orthorhombic Zr$_{4}$GeN$_{2}$(001) surface in No. 63, top layer half a plane of ZrGe, then Zr by r2SCAN → mean of the two principal surface stresses (tension positive) 2.6 N/m
cubic CaLi$_{2}$(111) surface in No. 227, top layer half a plane of Li, then Ca by r2SCAN → work function φ 2.70 eV
monoclinic SnPtCa$_{2}$O$_{6}$ in No. 14, V$_{Ca}$ defect by r2SCAN with HSE06 band edges (remark: further charges may be stable) → (−/2−) defect level above the top of the valence band 0.73 eV, (−/2−) defect level below the bottom of the conduction band 2.02 eV
baddeleyite (zirconia), La$_{Zr}$-La$_{Zr}$ pair by HSE06 (remark: the host may rearrange around La_Zr–La_Zr(0)) → pair binding energy (positive means attraction) for (La$_{Zr}$–La$_{Zr}$) (q = 0) formed from La$_{Zr}$ (q = 0) + La$_{Zr}$ (q = 0) 0.85 eV
monoclinic ordered Sc$_{2}$Se$_{0.5}$S$_{2.5}$ in No. 12, Sc$_{i}$ defect by r2SCAN with HSE06 band edges (remark: further charges may be stable; Its formation energy is below zero at every Fermi level, so either the crystal takes up this defect in bulk, or a competing phase that would limit it isn't listed) → (3+/2+) defect level above the top of the valence band 0.83 eV, (3+/2+) defect level below the bottom of the conduction band 0.16 eV, (2+/+) defect level above the top of the valence band 0.92 eV, (2+/+) defect level below the bottom of the conduction band 0.07 eV, (+/0) defect level above the top of the valence band 0.97 eV, (+/0) defect level below the bottom of the conduction band 0.02 eV
monoclinic CdCu$_{2}$SiSe$_{2}$S$_{2}$ in No. 5, V$_{S}$ defect by r2SCAN with HSE06 band edges → (2+/0) defect level above the top of the valence band 0.22 eV, (2+/0) defect level below the bottom of the conduction band 1.65 eV, (0/−) defect level above the top of the valence band 1.74 eV, (0/−) defect level below the bottom of the conduction band 0.12 eV
andalusite (Al$_{2}$SiO$_{5}$) by r2SCAN → ΔE$_{hull}$ 0.0 meV/atom, cohesion energy 6.46 eV/atom, crystal density 3.15 g cm⁻³; vs expt.: density 3.145 g/cm³ (andalusite, single crystal, 298 K)
Cu4ZnFeGe2S8 (102) in Amm2, terminated by ZnGeS2 over Cu2S2, from the bulk band edges by r2SCAN → ionization energy 5.31 eV